DFT results

* rhombohedral MgGeO3 (R32, rhombohedral): MACE-MPA-0 (machine-learned potential) formation energy -2.22 eV/atom [experiment: MgGeO3 (phase not stated): formation enthalpy = -1208.3 kJ/mol (298 K)]
* cubic perovskite CsHgF3, -1% biaxial strain parallel to (001): PET-MAD-S 1.6 (machine-learned potential) energy relative to the unstrained cell 1.145 meV/atom, mean in-plane stress, positive in tension -0.990 GPa
* orthorhombic KLaZr2O6 (Pmma, orthorhombic), -0.75% biaxial strain parallel to (001): GGA-PBE lattice constant a 5.796 Å, lattice constant b 8.274 Å, lattice constant c 5.869 Å, density 5.385 g/cm³, mean distance to the nearest neighbour 2.184 Å, shortest distance from O to its first shell of neighbours 2.057 Å
* NiO8I2, 2D sheet: GGA-PBE ionization potential 7.83 eV